Within PBE+D3(BJ), ordered Hf0.2Ti0.8Se2 [P-3m1, no. 164] is found to have a lattice constant a of 3.535 Å, a lattice constant c of 29.37 Å, a density of 6.059 g/cm³, a mean distance to the nearest neighbour of 2.569 Å, a shortest distance from Hf to its first shell of neighbours of 2.637 Å and a longest distance from Hf to its first shell of neighbours of 2.637 Å. Within GGA-PBE, Ho2CoGeSi3 [Cmcm] is found to have a lattice constant a of 3.828 Å, a lattice constant b of 35.75 Å and a lattice constant c of 3.811 Å. Within DFT-LDA, a 2D form of ScTeCl (in-plane uniaxial ε = +2.4%, ⊥ shortest lattice translation) is found to have a lattice constant a of 4.271 Å, a lattice constant b of 6.074 Å, a mean distance to the nearest neighbour of 2.414 Å, a height between the outermost atoms of 5.605 Å, a shortest distance from Te to its first shell of neighbours of 2.775 Å and a longest distance from Te to its first shell of neighbours of 2.786 Å. Within PBE+D3(BJ), ordered W0.25Mo0.75S2 [P-6m2, no. 187] (+0.75% uniaxial deformation along [11-20]) is found to have a lattice constant a of 3.151 Å, a lattice constant c of 24.14 Å, a density of 5.799 g/cm³, a mean distance to the nearest neighbour of 2.399 Å, a shortest distance from Mo to its first shell of neighbours of 2.397 Å and a longest distance from Mo to its first shell of neighbours of 2.404 Å.